DFT results

formula, system, functional, remark, s-orbital spin population in the atom's PAW sphere [electrons], p spin population ρ_p inside the atom's PAW sphere [electrons]
low-density a-InGaZnO₄ (ρ = 5.24 g/cm³), "O atom (neighbours Ga at 1.86 Å (which has 4 O), Ga at 1.87 Å (3 O), Ga at 2.04 Å (4 O); 2.04 Å from the defect) at an O vacancy holding one H (charge 0; as H on metal; the missing O was bonded to 2 Ga and 1 Zn; nearest metals Ga at 1.7 Å, Zn at 2.0 Å, Ga at 2.3 Å, Zn at 3.0 Å and Zn at 3.4 Å)", r2SCAN, a learned potential made the glass; it may ionize in a larger cell; this form is never the stable one in HSE06, 0.006, 0.063